First-principles data

hydrogen-passivated Si(100)-2×1 surface with a single H on every dimer atom, surface Si atom (bonded to 3 Si, and to Hf of the adsorbate; level with the adsorbate-free surface's top heavy atom) beside the adsorbed product of the step Si-H* + HfCl4 → Si-HfCl3* + HCl, coverage 0.85 per nm² by HSE06 ΔSCF on r²SCAN+rVV10 geometries (remark: its lab check passed, but had no case like this; the product may have lower forms) => core-level Si 2p3/2 binding energy (from the vacuum level of the adsorbate-free surface, calibrated to one measured line) 103.74 eV, core-level Si 2p3/2 binding-energy shift (relative to the substrate's own line) -0.17 eV
bare NiSi(010), in the setting Pnma, whose b is the shortest axis, Si atom (bonded to 2 H and 2 Cl, and to Si of the surface) of intact adsorbed SiH2Cl2, coverage 0.89 per nm² by RPBE ΔSCF on r²SCAN+rVV10 geometries (remark: its lab check passed, but had no case like this; the thin slab distorts; the surface is metastable, as it has a lower form; at best metastable, as a reacted form is lower) => core-level Si 2p3/2 binding energy (from the Fermi level, calibrated to one measured line) 100.59 eV, core-level Si 2p3/2 binding-energy shift (relative to the substrate's own line) 0.91 eV
SiO2 (amorphous, 4.1 surface OH per nm²), Si atom (in C2H7OSi; bonded to O and 2 C, and to O of the surface) of the adsorbed product of the step O-SiMe2(NMe2)* + H2O → O-SiMe2(OH)* + HNMe2 (earlier: SiMe2(NMe2)2 binds at O-H and loses NMe2 as HNMe2), coverage 0.69 per nm² by PBEsol ΔSCF on r²SCAN+rVV10 geometries (remark: its lab check passed, but had no case like this; one small patch, and a learned potential made the glass; the surface is metastable, as it has a lower form; the product may have lower forms) => core-level Si 2p3/2 binding energy (from the vacuum level of the adsorbate-free surface, calibrated to one measured line) 107.30 eV, core-level Si 2p3/2 binding-energy shift (relative to the substrate's own line) -1.29 eV
hydroxylated monoclinic HfO2(-111), with 2.3 terminal OH and 2.3 bridging OH per nm², Si atom (bonded to N and 3 C; one of 2 alike) of intact adsorbed SiMe3(NHSiMe3), coverage 0.76 per nm² by r²SCAN ΔSCF on r²SCAN+rVV10 geometries (remark: its lab check passed, but had no case like this) => core-level Si 2p3/2 binding energy (from the vacuum level of the adsorbate-free surface, calibrated to one measured line) 105.85 eV
bare CoSi2(111), ending in a Si-Co-Si trilayer, surface Si atom (bonded to 3 Co and 2 Si, and to Cl of the adsorbate; level with the adsorbate-free surface's top heavy atom; one of 2 alike) beside intact adsorbed InCl3, coverage 0.91 per nm² by PBEsol ΔSCF on r²SCAN+rVV10 geometries (remark: its lab check passed, but had no case like this; at best metastable, as a reacted form is lower) => core-level Si 2p3/2 binding energy (from the Fermi level, calibrated to one measured line) 99.84 eV, core-level Si 2p3/2 binding-energy shift (relative to the substrate's own line) 0.26 eV
Ru(0001), with a quarter layer of O in hcp hollows (2×2), Si atom (bonded to C and 3 Cl) of intact adsorbed Si(nPr)Cl3, coverage 0.99 per nm² by r²SCAN ΔSCF on r²SCAN+rVV10 geometries (remark: its lab check passed, but had no case like this; at best metastable, as a reacted form is lower) => core-level Si 2p3/2 binding energy (from the Fermi level, calibrated to one measured line) 102.77 eV
amorphous Si3N4 (NH2: 4.3 nm⁻², NH: 4.3 nm⁻²), surface Si atom (bonded to 4 N; 3.5 Å below the adsorbate-free surface's top heavy atom) beside reacted InMe3 (split into C2H6In (on N) and CH3 (on Si)), coverage 0.86 per nm² by PBEsol ΔSCF on r²SCAN+rVV10 geometries (remark: its lab check passed, but had no case like this; one small patch, and a learned potential made the glass; the surface is metastable, as it has a lower form; other products may be lower) => core-level Si 2p3/2 binding energy (from the vacuum level of the adsorbate-free surface, calibrated to one measured line) 105.09 eV, core-level Si 2p3/2 binding-energy shift (relative to the substrate's own line) -0.02 eV